DFT results

tetragonal CdZnPb$_{2}$As$_{4}$ in I$\bar{4}$ | r²SCAN | energy of formation: -0.10 eV per atom
trigonal CsRb$_{3}$K$_{2}$As$_{2}$ in P3m1 | PET-OMAD-S (machine-learned potential) | energy of formation: -0.30 eV per atom
rhombohedral In$_{3}$Ga$_{2}$As$_{4}$P in R3m | r²SCAN | energy of formation: -0.39 eV per atom
monoclinic Mg$_{5}$CdSe$_{6}$ in Cm | PET-OMat-S (machine-learned potential) | energy of formation: -1.15 eV per atom
hexagonal BaCd$_{2}$ in P6/mmm | LDA | energy of formation: -0.33 eV per atom
Li4ZnN2 in R-3m | r²SCAN (remark: doubtful) | energy of formation: -0.48 eV per atom
tetragonal Ti$_{2}$MoZn$_{3}$ in P4/mmm | PBEsol | energy of formation: -0.11 eV per atom
Pd2Tl3 in P-3m1 | PET-OMat-S (machine-learned potential) | energy of formation: -0.14 eV per atom
cubic Y$_{2}$CuIn in Fm$\bar{3}$m | PET-OMat-S (machine-learned potential) | energy of formation: -0.35 eV per atom
tetragonal SrPtAgGe$_{2}$ in I$\bar{4}$m2 | PBEsol | energy of formation: -0.55 eV per atom
Mg6La4CuAg in Fmm2 | SevenNet-l3i5 (machine-learned potential) (remark: doubtful: it relaxed to a cell whose proportions differ from the given one's by over 8%) | energy of formation: -0.12 eV per atom
PbTi2SnO6 in Amm2 | r²SCAN | energy of formation: -2.52 eV per atom
tetragonal Pd$_{3}$Al$_{2}$ in I4/mmm | HSE06 (remark: doubtful: it includes the strain energy of another functional's geometry) | energy of formation: -1.02 eV per atom
hexagonal Gd$_{2}$In in P6$_{3}$/mmc | HSE06 (remark: doubtful: it includes the strain energy of another functional's geometry) | energy of formation: -0.42 eV per atom
ordered Rb0.25K0.5Na0.25I in P2/m | r²SCAN | energy of formation: -1.75 eV per atom
orthorhombic LaYC$_{4}$ in Cmmm | PBEsol | energy of formation: -0.14 eV per atom